{"formula": "triclinic C3 Hf8 N3", "sg": "P-1, triclinic", "case": "neutral C-site vacancy (site 1 of 2), supercell size: 28 atoms", "xc": "DFT-PBEsol", "electronic density of states near the Fermi level (within about 0.4 eV) [states/eV per atom]": 0.459}
{"formula": "rhombohedral Co4 Cu2 Ni1(11-20)", "sg": "R-3m, rhombohedral", "case": "4.9 Å thick layer", "xc": "DFT-r2SCAN", "remark": "doubtful: it includes the strain energy of another functional's geometry", "surface formation energy [J m-2]": 2.36}
{"formula": "Mg4IrPtAl2", "sg": "P-6m2", "case": "(11-20) surface, 4.3 Å film", "xc": "DFT-HSE06", "remark": "doubtful: it includes the strain energy of another functional's geometry", "surface formation energy [J m-2]": 1.28}
{"formula": "monoclinic Ge3 Te4", "sg": "C2/m, monoclinic", "xc": "DFT-PBEsol", "cell volume per atom [A^3/atom]": 27.0}